First-principles data

Formula & System & Theory & Remark & Result \\
\hline
amorphous In-Ga-Zn oxide (In:Ga:Zn = 10:1:1) & In atom (bonded to 6 O; 3.78 Å from the defect) at an O vacancy (charge 0; the missing O was bonded to 3 In; nearest metals In at 2.1 Å, In at 2.2 Å, In at 2.8 Å, In at 3.6 Å and In at 3.6 Å) & LAK on r²SCAN geometries & such values missed their lab check, which had only other elements; a learned potential made the glass; it may ionize in a larger cell; includes a lasting rearrangement of the glass & ¹¹⁵In NQCC (C_Q) 150 MHz \\
amorphous In-Ga-Zn-O (In:Ga:Zn = 1:4:1) & In atom (bonded to 6 O; 3.46 Å from the defect) at interstitial H (charge -1; as a hydroxyl; nearest metals Ga at 2.3 Å, Ga at 2.5 Å, Ga at 2.5 Å, Ga at 2.9 Å and In at 3.3 Å) & HSE06 on r²SCAN geometries & such values missed their lab check, which had only other elements; a learned potential made the glass; metals trap two of the electrons, and in HSE06 such forms are almost never as stable as charge +1; includes a lasting rearrangement of the glass & ¹¹⁵In NQCC (C_Q) 115 MHz \\
amorphous In2O3 & In atom (bonded to 6 O at 2.09 to 2.37 Å) (the higher in coupling of 2 such), defect-free, quenched sample 7 & r²SCAN & such values missed their lab check, which had only other elements; a learned potential made the glass & ¹¹⁵In NQCC (C_Q) -224 MHz; electric field gradient asymmetry parameter 0.50 \\
amorphous In-Ga oxide (In:Ga = 1:2) & In atom (bonded to 6 O; 2.55 Å from the defect) at interstitial H (charge +1; as a hydroxyl; nearest metals Ga at 2.4 Å, Ga at 2.5 Å, In at 2.5 Å, Ga at 2.6 Å and In at 2.8 Å) & HSE06 on r²SCAN geometries & such values missed their lab check, which had only other elements; a learned potential made the glass & ¹¹⁵In NQCC (C_Q) -229 MHz \\
amorphous In-Ga-Zn-O (In:Ga:Zn = 2:1:3) & In atom (with a share of the trapped electrons; neighbours O at 2.10, 2.30, 2.30, 2.39 and 2.43 Å; nearest metal In at 2.73 Å; 1.76 Å from the defect) at an O vacancy with one H 2.2 Å away (charge -1; as H on metal; the missing O was bonded to 1 Ga and 2 Zn; the metals nearest to the vacant site are In at 1.6 Å, In at 1.8 Å, Ga at 2.5 Å, Zn at 2.6 Å and Zn at 3.2 Å) & r²SCAN & such values missed their lab check, which had only other elements; a learned potential made the glass; the structure isn't a minimum in HSE06; metals trap two of the electrons, and in HSE06 such forms are almost never as stable as charge +1; includes a lasting rearrangement of the glass & ¹¹⁵In NQCC (C_Q) -427 MHz; electric field gradient asymmetry parameter 0.27 \\
amorphous In-Ga-Zn oxide (In:Ga:Zn = 4:1:1) & In atom (bonded to 6 O at 2.12 to 2.41 Å), defect-free, quenched sample 7 & r²SCAN & such values missed their lab check, which had only other elements; a learned potential made the glass & ¹¹⁵In NQCC (C_Q) 136 MHz; electric field gradient asymmetry parameter 0.52 \\
amorphous In-Ga-Zn oxide (In:Ga:Zn = 3:2:1) & In atom (bonded to 5 O at 2.04 to 2.27 Å), defect-free, quenched sample 7 & r²SCAN & such values missed their lab check, which had only other elements; a learned potential made the glass & ¹¹⁵In NQCC (C_Q) -250 MHz; electric field gradient asymmetry parameter 0.47 \\
amorphous In-Zn oxide (In:Zn = 1:1) & In atom (bonded to 5 O; 2.55 Å from the defect) at interstitial H (charge -1; as a hydroxyl; nearest metals In at 2.6 Å, Zn at 2.6 Å, In at 2.6 Å, In at 2.9 Å and Zn at 2.9 Å) & r²SCAN & such values missed their lab check, which had only other elements; a learned potential made the glass; metals trap two of the electrons, and in HSE06 such forms are almost never as stable as charge +1; includes a lasting rearrangement of the glass & ¹¹⁵In NQCC (C_Q) 276 MHz; electric field gradient asymmetry parameter 0.55 \\
amorphous In-Ga-Zn-O (In:Ga:Zn = 2:1:1) & In atom (bonded to 6 O; to 5 O without the defect; 3.57 Å from the defect) at an O vacancy with one H 2.6 Å away (charge -1; as H on metal; the missing O was bonded to 2 In and 2 Zn; the metals nearest to the vacant site are Zn at 1.6 Å, In at 1.9 Å, In at 2.1 Å, Zn at 2.5 Å and Zn at 3.5 Å) & LAK on r²SCAN geometries & such values missed their lab check, which had only other elements; a learned potential made the glass; metals trap two of the electrons, and in HSE06 such forms are almost never as stable as charge +1; the sign means little, as η is near 1 & ¹¹⁵In NQCC (C_Q) 121 MHz \\
amorphous In-Ga-Zn oxide (In:Ga:Zn = 2:3:1) & In atom (with a share of the trapped electrons; neighbours O at 2.09, 2.24 and 2.26 Å; nearest metal Zn at 2.54 Å; 1.81 Å from the defect) at an O vacancy (charge 0; the missing O was bonded to 2 In, 1 Ga and 1 Zn; nearest metals Zn at 1.4 Å, In at 1.8 Å, In at 2.3 Å, Ga at 2.7 Å and Ga at 3.8 Å) & r²SCAN & such values missed their lab check, which had only other elements; a learned potential made the glass & ¹¹⁵In NQCC (C_Q) -422 MHz; electric field gradient asymmetry parameter 0.52 \\
amorphous In-Zn-O with In:Zn = 2:1 & In atom (bonded to 5 O; 2.74 Å from the defect) at interstitial H (charge -1; as a hydroxyl; nearest metals Zn at 2.1 Å, Zn at 2.4 Å, In at 2.7 Å, In at 2.8 Å and In at 2.9 Å) & r²SCAN & such values missed their lab check, which had only other elements; a learned potential made the glass; it may ionize in a larger cell; metals trap two of the electrons, and in HSE06 such forms are almost never as stable as charge +1 & ¹¹⁵In NQCC (C_Q) -243 MHz; electric field gradient asymmetry parameter 0.41 \\
amorphous In-Zn-O with In:Zn = 5:1 & In atom (bonded to 5 O; 3.97 Å from the defect) (the lower in coupling of 2 such) at an O vacancy holding one H (charge +1; as H on metal; the missing O was bonded to 3 In and 1 Zn; nearest metals In at 1.8 Å, In at 2.0 Å, Zn at 2.2 Å, In at 2.4 Å and In at 3.4 Å) & LAK on r²SCAN geometries & such values missed their lab check, which had only other elements; a learned potential made the glass; includes a lasting rearrangement of the glass & ¹¹⁵In NQCC (C_Q) -188 MHz \\
amorphous In-Zn oxide (In:Zn = 1:3) & In atom (bonded to 6 O; 3.07 Å from the defect) at interstitial H (charge +1; as a hydroxyl; nearest metals Zn at 2.4 Å, Zn at 2.4 Å, Zn at 2.6 Å, Zn at 2.6 Å and In at 2.6 Å) & LAK on r²SCAN geometries & such values missed their lab check, which had only other elements; a learned potential made the glass & ¹¹⁵In NQCC (C_Q) 238 MHz \\
amorphous In-Ga-Zn-O (In:Ga:Zn = 3:1:1) & In atom (bonded to 6 O; 2.70 Å from the defect) at interstitial H (charge -1; as a hydroxyl; nearest metals In at 2.7 Å, In at 2.7 Å, In at 2.7 Å, In at 2.8 Å and Ga at 3.1 Å) & HSE06 on r²SCAN geometries & such values missed their lab check, which had only other elements; a learned potential made the glass; metals trap two of the electrons, and in HSE06 such forms are almost never as stable as charge +1; includes a lasting rearrangement of the glass & ¹¹⁵In NQCC (C_Q) 147 MHz \\
amorphous In-Ga-Zn oxide (In:Ga:Zn = 5:1:3) & In atom (bonded to 6 O at 2.16 to 2.57 Å), defect-free, quenched sample 6 & r²SCAN & such values missed their lab check, which had only other elements; a learned potential made the glass & ¹¹⁵In NQCC (C_Q) -145 MHz; electric field gradient asymmetry parameter 0.82 \\
amorphous In-Ga-O with In:Ga = 3:1 & In atom (bonded to 5 O; 3.85 Å from the defect) at an O vacancy holding one H (charge -1; as H on metal; the missing O was bonded to 4 In; nearest metals In at 1.7 Å, In at 2.3 Å, In at 2.4 Å, In at 2.7 Å and In at 3.2 Å) & r²SCAN & such values missed their lab check, which had only other elements; a learned potential made the glass; it may ionize in a larger cell; metals trap two of the electrons, and in HSE06 such forms are almost never as stable as charge +1 & ¹¹⁵In NQCC (C_Q) 347 MHz; electric field gradient asymmetry parameter 0.15 \\
amorphous In-Ga-O with In:Ga = 1:1 & In atom (with a share of the trapped electrons; neighbours O at 2.15, 2.18, 2.23 and 2.27 Å; nearest metal In at 2.77 Å; 3.96 Å from the defect) at interstitial H (charge -1; as a hydroxyl; nearest metals Ga at 2.4 Å, In at 2.5 Å, In at 2.6 Å, Ga at 2.6 Å and Ga at 2.8 Å) & HSE06 on r²SCAN geometries & such values missed their lab check, which had only other elements; a learned potential made the glass; it may ionize in a larger cell; metals trap two of the electrons, and in HSE06 such forms are almost never as stable as charge +1; includes a lasting rearrangement of the glass & ¹¹⁵In NQCC (C_Q) -273 MHz; electric field gradient asymmetry parameter 0.80 \\
amorphous In-Ga-Zn-O (In:Ga:Zn = 1:1:4) & In atom (bonded to 5 O; 3.75 Å from the defect) at an O vacancy with one H 4.2 Å away (charge -1; as H on metal; the missing O was bonded to 4 Zn; the metals nearest to the vacant site are Zn at 1.5 Å, Zn at 1.7 Å, In at 2.1 Å, Zn at 2.7 Å and Zn at 3.3 Å) & HSE06 on r²SCAN geometries & such values missed their lab check, which had only other elements; a learned potential made the glass; it may ionize in a larger cell; metals trap two of the electrons, and in HSE06 such forms are almost never as stable as charge +1 & ¹¹⁵In NQCC (C_Q) 208 MHz \\
amorphous In-Ga oxide (In:Ga = 2:1) & In atom (bonded to 6 O at 2.11 to 2.34 Å), defect-free, quenched sample 6 & r²SCAN & such values missed their lab check, which had only other elements; a learned potential made the glass & ¹¹⁵In NQCC (C_Q) 123 MHz; electric field gradient asymmetry parameter 0.15 \\
amorphous In-Zn oxide (In:Zn = 1:5) & In atom (bonded to 5 O; 3.62 Å from the defect) at an O vacancy holding two H (charge 0; as two H on metals; the missing O was bonded to 4 Zn; nearest metals Zn at 1.9 Å, Zn at 1.9 Å, Zn at 2.3 Å, Zn at 2.4 Å and Zn at 3.1 Å) & HSE06 on r²SCAN geometries & such values missed their lab check, which had only other elements; a learned potential made the glass & ¹¹⁵In NQCC (C_Q) 154 MHz \\
amorphous In-Ga-O with In:Ga = 1:5 & In atom (bonded to 5 O; to 6 O without the defect; 2.52 Å from the defect) at an O vacancy (charge +2; the missing O was bonded to 1 In and 2 Ga; nearest metals Ga at 1.7 Å, Ga at 2.3 Å, In at 2.5 Å, Ga at 3.0 Å and Ga at 3.2 Å) & r²SCAN & such values missed their lab check, which had only other elements; a learned potential made the glass & ¹¹⁵In NQCC (C_Q) 256 MHz; electric field gradient asymmetry parameter 0.37 \\
amorphous In-Ga-Zn-O (In:Ga:Zn = 1:3:2) & In atom (bonded to 6 O at 2.10 to 2.52 Å), defect-free, melt-quenched sample 8 & r²SCAN & such values missed their lab check, which had only other elements; a learned potential made the glass & ¹¹⁵In NQCC (C_Q) -300 MHz; electric field gradient asymmetry parameter 0.57 \\
amorphous In-Ga-Zn-O (In:Ga:Zn = 2:1:2) & In atom (bonded to 6 O at 2.10 to 2.33 Å), defect-free, melt-quenched sample 6 & HSE06 on r²SCAN geometries & such values missed their lab check, which had only other elements; a learned potential made the glass & ¹¹⁵In NQCC (C_Q) 227 MHz \\
amorphous In-Ga-Zn-O (In:Ga:Zn = 5:1:6) & In atom (with a share of the trapped electrons; neighbours O at 2.15, 2.17, 2.18, 2.22 and 2.29 Å; nearest metal In at 2.94 Å; 1.89 Å from the defect) at an O vacancy with one H 2.5 Å away (charge -1; as H on metal; the missing O was bonded to 2 In and 2 Zn; the metals nearest to the vacant site are In at 1.6 Å, In at 1.9 Å, In at 2.5 Å, Zn at 2.5 Å and Zn at 2.8 Å) & LAK on r²SCAN geometries & such values missed their lab check, which had only other elements; a learned potential made the glass; it may ionize in a larger cell; metals trap two of the electrons, and in HSE06 such forms are almost never as stable as charge +1; includes a lasting rearrangement of the glass & ¹¹⁵In NQCC (C_Q) 96 MHz; electric field gradient asymmetry parameter 0.65 \\
a-InGaZnO$_4$ (low density, 5.53 g/cc) & In atom (bonded to 5 O; 3.21 Å from the defect) at an O vacancy holding one H (charge -1; as H on metal; the missing O was bonded to 1 Ga and 2 Zn; nearest metals Zn at 1.2 Å, Zn at 1.8 Å, Ga at 1.9 Å, Zn at 3.3 Å and Ga at 3.8 Å) & LAK on r²SCAN geometries & such values missed their lab check, which had only other elements; a learned potential made the glass; it may ionize in a larger cell; metals trap two of the electrons, and in HSE06 such forms are almost never as stable as charge +1; the sign means little, as η is near 1 & ¹¹⁵In NQCC (C_Q) 181 MHz \\
amorphous In-Ga-Zn-O (In:Ga:Zn = 4:2:3) & In atom (bonded to 4 O; 2.86 Å from the defect) at an O vacancy with one H 2.7 Å away (charge -1; as H on metal; the missing O was bonded to 1 In, 1 Ga and 1 Zn; the metals nearest to the vacant site are Zn at 1.8 Å, In at 1.8 Å, In at 2.8 Å, In at 2.9 Å and Ga at 3.1 Å) & r²SCAN & such values missed their lab check, which had only other elements; a learned potential made the glass; metals trap two of the electrons, and in HSE06 such forms are almost never as stable as charge +1 & ¹¹⁵In NQCC (C_Q) 304 MHz; electric field gradient asymmetry parameter 0.87 \\